DFT results

Fe6Al2N (P4/mmm) by GGA-PBEsol (remark: doubtful) → density of electronic states g(E) within roughly 0.2 eV on either side of the Fermi level 0.784 states/eV per atom
CdHg3S3Te (R3m) by Stillinger-Weber (force field) → bulk modulus B0 59 GPa
Mn2Ga2S5 (P-3m1), spins antiparallel between neighbouring (11-20) planes by HSE06 hybrid DFT → total magnetic moment per atom 0.00 μB per atom
SrAlGeH (P3m1) by GW (G0W0 from LDA) → calculated energy gap 1.13 eV
SbNO (I212121) by DFT-LDA (remark: doubtful: it relaxed to a cell whose proportions differ from the given one's by over 8%) → directionally averaged hole effective mass (harmonic mean) 2.404 m_0
YAgAl (C2/m) by HSE12s → calculated energy gap 0.00 eV
Al5Ga3N8 (C222), +1.5% uniaxial strain along [100] by HSE06 hybrid DFT → calculated smallest direct gap 3.825 eV, directionally averaged hole effective mass (harmonic mean) 0.733 m_0, strain energy 2.803 meV/atom, uniaxial tensile stress (negative in compression) 7.121 GPa
MnN2S2 (P-3m1) by HSE06 hybrid DFT → maximum site-projected spin moment 3.434 μB
CaMgO4 (R-3), P-1 ordering, 50% unlike pairs by r2SCAN meta-GGA → directionally averaged hole effective mass (harmonic mean) 1.970 m_0, energy relative to the ordered P21/c structure 32.24 meV/atom
TiIr2Ga (I4/mmm) by PET-OMat-S (machine-learned potential) → lowest Γ-point phonon frequency excluding acoustic modes (imaginary reported as negative) 106.2 cm⁻¹
In3Ga2P2As3 (Imm2), -1.2% isotropic strain within the (010) plane by GGA-PBEsol → strain energy 3.058 meV/atom, direction-averaged in-plane stress σip (positive for tension) -1.605 GPa
Co2Pt2Cu3 (R3m) by EAM (force field) → stiffness matrix element C44 44.84 GPa, isotropic Poisson ratio (VRH) 0.362, polycrystalline longitudinal sound velocity 4.107 km s⁻¹, transverse elastic wave velocity in the polycrystal 1.908 km s⁻¹, elastic Debye temperature θD 277.0 K
MgSn2PbTe4 (P2/m) by GGA-PBEsol → ΔEf -0.42 eV atom⁻¹
HfCoPdIn (F-43m) by r2SCAN meta-GGA (remark: doubtful) → total magnetic moment per atom 0.44 μB per atom
Zr2NbRh2 (Immm) by r2SCAN meta-GGA → elastic Debye temperature θD 270.4 K
TeSe3O (P1), +3% isotropic strain within the (001) plane by GGA-PBEsol → directionally averaged hole effective mass (harmonic mean) 0.770 m_0, strain energy 5.003 meV/atom, direction-averaged in-plane stress σip (positive for tension) 1.028 GPa